compound  space group  system  functional  electron work function [eV]
CuBaSb$_2$  P4/nmm, #129  (2 0 1)-oriented surface  r²SCAN+rVV10  4.01
Ca3PtN  Pnma  (100) surface  r2SCAN  2.65
V$_5$SiC$_2$  Cmcm, #63  (1 5 0)-oriented surface  r2SCAN  4.10
BiAuPd$_2$  Fm-3m, #225  (1 1 0)-oriented surface  RPBE  4.44